Computed values

[rev-vdW-DF2 with HSE06 band edges] ordered In0.25Al0.75As (P-43m), fluorine replacing arsenic (FAs), an ordered alloy, with the pure elements as reservoirs (remark: not checked against measurements): defect formation energy at mid-gap = -1.95 eV, thermodynamically stable charge state at EF = E_VBM + Eg/2 = 0.00 e
[PBEsol ΔSCF on r2SCAN+rVV10 geometries] adsorbate-free Pd (111) facet, C atom (bonded to H, 2 C and Hf; one of 5 alike) of intact adsorbed HfCp(NMe2)3, coverage 0.95 per nm² (remark: not checked against measurements; the hole is probably overscreened in this small cell; a charge-transfer final state, so the main line may lie higher): core-level C 1s binding-energy shift (relative to C bonded to H, 2 C and Hf in gaseous HfCp(NMe2)3, after adding the adsorbate-free surface's work function) = 0.51 eV